Calculated properties

According to PBEsol, cubic MoFe3 (No. 221) has a θD from the mean sound velocity of 541.2 K.